When LaRh2Zn4 (space group I4/mmm) (on the lattice of LaRh2Cu4) is calculated with r2SCAN, the resistivity ρ at 300 K is 25.3 micro-ohm cm. When Zr6Si2Al (space group P-62m) (keeping the Zr6Ga2Al lattice) is calculated with PBEsol, the resistivity ρ at 300 K is 98.3 micro-ohm cm. When CaMgZn2Al (space group I-4m2) is calculated with r2SCAN, the resistivity ρ at 300 K is 10.5 micro-ohm cm. When V5RhGa2 (space group P-4m2) is calculated with PBEsol (remark: doubtful), the resistivity ρ at 300 K is 100.9 micro-ohm cm.